First-principles data

| Compound | Space group | Method | Bulk modulus [GPa] |
|---|---|---|---|
| orthorhombic CaNiSi | Pnma, no. 62 | r2SCAN | 87 |
| Laves phase Ti₂Ni₃Si | - | r2SCAN | 197 |